DFT results

| Formula | Space group | Method | Absorption of a small sphere in water (400 to 700 nm) [μm²/μm³] | Absorption of a small sphere in water (700 to 1350 nm) [μm²/μm³] |
|---|---|---|---|---|
| La6PtAg5 | Cmmm | r²SCAN | 26 | 8.0 |